r²SCAN predicts that ScCoAs₂ [P4/nmm, tetragonal] has a Sc-site Vzz of -1.45 ×10²¹ V/m², a Sc quadrupolar asymmetry parameter ηQ of 0.00, an unsigned quadrupole coupling constant (QCC) of Sc of 7.69 MHz, a frequency of the uppermost Sc NQR line of 1.65 MHz, a Co-site Vzz of -0.10 ×10²¹ V/m² and a Co quadrupolar asymmetry parameter ηQ of 0.00.